At the HSE06 level, In2AgLiS4 (space group I-4) shows a calculated VBM–CBM gap of 2.40 eV. At the r²SCAN level, FeMn3Ge2 (space group Ibam) shows a net magnetic moment μ of 0.00 μB/atom. At the r²SCAN level, BeMgSiO4 (space group Pnma) shows an ion-clamped dielectric constant of 2.91, a min. optical phonon freq. (Γ point) of 135 cm⁻¹ and a highest Γ-point phonon frequency including LO–TO splitting of 1077 cm⁻¹. At the r2SCAN+rVV10 level, MgHf3S6 (space group C2/m) shows an average volume per atom of 20.3 Å³/atom. According to r2SCAN+U, Na3CaFe2P3O12 (space group R-3c) has a net magnetic moment μ of 0.00 μB/atom. At the r2SCAN0 level, cesium aluminate (space group P2/m) shows a calculated lowest direct bandgap of 7.12 eV, a density ρ of 4.60 g/cm³ and an E_hull (compound itself excluded from the hull) of 80 meV/atom. According to full matrix elements in PBEsol, on HSE06's bands, ordered Sn0.5Si0.5 (space group F-43m) (carriers: electrons) has an electron mobility μ_e (full matrix elements) of 820 cm2/V·s. According to HSE06, BaMg2P2 (space group P-3m1) has a heat of formation of -1.07 eV atom⁻¹. According to r2SCAN+U, NiGeB2O6 (space group R-3) (temperature: 300) has a 4-phonon to total scattering rate ratio τ_4ph⁻¹/τ_tot⁻¹ for heat-carrying modes (phonon BTE, r2SCAN+U, 300 K) of 3.0 % and a MFP above which phonons contribute half of κ_L at 300 K from the Boltzmann transport equation with r²SCAN+U of 55.7 nm. At the HSE06 level, GeAs2S (space group Pmn2_1) shows a calculated lowest direct bandgap of 0.95 eV. According to r²SCAN, La2AgSn3 (space group P3m1) has a B_0 of 59 GPa. At the r2SCAN's bands fitted to HSE06's (with spin-orbit coupling) level, Cu4GeO4 (space group I-4m2) (temperature: 300, bands: hse06, carriers: holes, doping: 19) shows an energy gap E_g of the band structure used, at the HSE06+SOC level of 1.68 eV.